Formula  Symmetry  Case  Theory  RPA-corrected E_f(V_N) [eV]
yttrium zirconium nitride YZrN2  R-3m  V_{N}^{×}  r2SCAN with the RPA's correction  4.09
vanadium ruthenium nitride V2RuN  P63/mmc  v_{N}^{×}  r2SCAN with the RPA's correction  2.66
yttrium scandium nitride Y2ScN3  P-3m1  V_{N}^{×}  r2SCAN with the RPA's correction  2.92
tantalum molybdenum nitride TaMoN  P4/nmm  V_{N}^{×}  r2SCAN with the RPA's correction  3.20
calcium hafnium nitride CaHf4N6  C2/m  V_{N}^{×}  r2SCAN with the RPA's correction  3.45
cubic antiperovskite Ca3SbN  -  V_{N}^{×}  r2SCAN with the RPA's correction  3.34
ScTi3N4  R-3m  neutral N vacancy  r2SCAN with the RPA's correction  2.95
tantalum nitride Ta4N5  I4/m  V_{N}^{×}  r2SCAN with the RPA's correction  2.58
magnesium titanium nitride MgTi4N5  Immm  V_{N}^{×}  r2SCAN with the RPA's correction  2.83
hafnium zirconium nitride HfZr4N5  I4/m  V_{N}^{×}  r2SCAN with the RPA's correction  3.33
lithium hafnium nitride Li2HfN2  P-3m1  V_{N}^{×}  r2SCAN with the RPA's correction  4.77
gallium nitride GaN  -  V_{N}^{×}  r2SCAN with the RPA's correction  4.10
hafnium titanium nitride HfTi3N4  Cmmm  V_{N}^{×}  r2SCAN with the RPA's correction  2.87
magnesium zirconium nitride MgZrN2  I41/amd  V_{N}^{×}  r2SCAN with the RPA's correction  3.18